Computed values

With r2SCAN, we obtain for a Mn dopant on a Si site in 3C-carborundum (1 of 16 replaced) an a-axis length of 4.368 Å, an average distance from the dopant site to its 4 nearest neighbors of 1.964 Å and a change in cell volume per atom of 0.814 %.
With r2SCAN, we obtain for tetragonal Ta2Ru3In (P4/mmm, #123) an a-axis length of 3.180 Å and a c of 9.474 Å.
Calculations on a P dopant on a Te site in hexagonal Pt2Te (P63/mmc, #194) (1 of 8 replaced) with r2SCAN yield an a-axis length of 3.853 Å, a c of 8.911 Å, an average distance from the dopant site to its 6 nearest neighbors of 2.488 Å and a change in cell volume per atom of -2.398 %.
With PBEsol, we obtain for tetragonal W3Nb3Pt2 (P-4m2, #115) an a-axis length of 4.006 Å, a c of 8.011 Å, a mass density of 15.77 g/cc, an average nearest-neighbor distance of 2.802 Å and a mean separation ⟨d⟩ between niobium and its 12 closest neighbors of 2.841 Å.